First-principles data

Q: What does DFT-PBEsol give for the (111) surface of NiTi2 [Fm-3m] (16.7 Å film)?
A: The work function is 3.0 eV.

Q: What does DFT-PBEsol give for a (010) slab of CrTaO4 (chromium tantalum oxide) [Cmmm] (13.1-Å-thick slab)?
A: The density of states within about 0.2 eV of the Fermi level is 0.140 states/eV per atom, the spin polarisation near the Fermi level is 99.83 % and the largest spin moment on one atom is 2.786 μB.